First-principles data

Calculations on V_O with SH added, near the amorphous SiO2/amorphous InGaZnO4 interface (depth in a-InGaZnO4 = 1.3 Å, relative to interface 1) with r²SCAN (remark: one site in one model; one charge is only metastable; the glass itself may hold the carrier; the passivant doesn't stay bonded at the defect; includes a wider rearrangement of the stack; an unsure charge correction; the same calculation in HSE06 missed its lab check) yield a transition level above valence band of amorphous InGaZnO4 (+6/+5) of -0.33 eV and a transition level above valence band of amorphous InGaZnO4 (+5/+4) of 2.11 eV.